Crystal & Space group & System & Functional & Remark & Result \\
\hline
•N≡Si2Ga dangling bond with an added F, near the interface of Si3N4 on polar-face GaN & - & interface 1 between GaN (Ga face, (0001)) and amorphous Si3N4, 1.4 Å into the Si3N4 & HSE06 hybrid DFT & one site in one model & integrated spin density in charge state 0 0.00 μB; d(F–N), shortest bond of the F atom, q = 0 1.434 Å; intrinsic atomic orbital charge, F atom, q = 0 -0.21 e \\
SiH2Cl2(ads) → SiH2Cl(ads) + Cl(ads) on CoSi2(111) (Si termination, Co precoverage 5.4 nm⁻²) & - & lateral cell area: 1.12 nm² & r2SCAN+rVV10//rev-vdW-DF2 & the same calculation in rev-vdW-DF2 missed its lab check on clean surfaces' barriers; may include the slab's own magnetism; the barrier may be far too high, as the path may not begin at the reactant's lowest pose; the program warned about an electronic state & ETS − E(separately adsorbed products) 2.35 eV \\
baddeleyite (ZrO2) & - & nitrogen–yttrium complex (N_O–Y_Zr), charge -1, spin 1/2, on the O site with 4 Zr at a mean 2.21 Å, about C1 symmetry, nucleus: N with 3 Zr at 2.17 to 2.25 Å and 1 Y at 2.46 Å, part of the defect and with the most spin & HSE06 hybrid DFT & this charge is never the stable one & atomic p spin population ρp (PAW sphere) 0.516 electrons \\
diamond cubic Si & Fd-3m & In on Si's site next to Te on Si's site, net spin 0 μB at charge +1 and 1 μB at charge 0 & HSE06 hybrid DFT & depends on the cell's size; such energies were too low in their lab check & vertical photoionization energy for electron emission from charge state 0 0.11 eV; Eem for hole capture at q = 0 (vertical, if radiative) 1.03 eV; Franck-Condon photoionization energy for hole release from charge +1 1.09 eV \\
hydroxylated (0001) surface of wurtzite ZnO with 5.6 bridging OH groups per nm² & - & C atom (in C2H7O3Sn; bonded to 3 H and O; one of 2 alike) of the adsorbed product of the step O-Sn(OMe)3* + H2O → O-Sn(OH)(OMe)2* + MeOH (earlier: Sn(OMe)4 monomer binds at O-H and loses OMe as MeOH), surface coverage 0.92 nm⁻² & PBEsol ΔSCF on r2SCAN+rVV10 geometries & not checked against measurements; the slab has an unscreened polarization field; the product may have lower forms & core-level C 1s binding-energy shift (relative to C bonded to 3 H and O in gaseous Sn(OMe)4) -2.68 eV \\
amorphous Ta2O5 with 4.7 OH per nm² & - & reaction O-H* + O-TiCl3* → (O)2TiCl2* + HCl (later ligand exchange; following O-H* + TiCl4 → O-TiCl3* + HCl; the grafted Ti is bonded to two O and one OH of the surface), 1.27 nm² cell & transition-state theory on HSE06-D3(BJ)//r2SCAN+rVV10 & r2SCAN+rVV10 missed its lab check on barriers; may be largely strain; one patch of a glass that a learned potential made & log10 of the rate coefficient for crossing the barrier, in s⁻¹, at 100 °C 2.9; log10 of the rate coefficient for crossing the barrier, in s⁻¹, at 200 °C 5.0; log10 of the rate coefficient for crossing the barrier, in s⁻¹, at 300 °C 6.3; log10 of the rate coefficient for crossing the barrier, in s⁻¹, at 400 °C 7.2 \\
MgO in its bulk form & Fm-3m & etch reaction MgO(s) + 2 HCl(g) + DME(g) → MgCl2(DME)(g) + H2O(g) (DME = 1,2-dimethoxyethane) & rev-vdW-DF2//r2SCAN+rVV10 & only r2SCAN+rVV10 has a lab check's verdict & ΔE_rxn per atom removed (overall reaction) -0.39 eV \\
zinc blende ZnO with Na on 16.7% of the cation sites and In on 16.7% of the cation sites & - & stress-free, one quasi-random Zn32Na8In8O48 cell & r2SCAN meta-GGA & not checked against measurements & energy relative to the wurtzite phase 8.5 meV per formula unit \\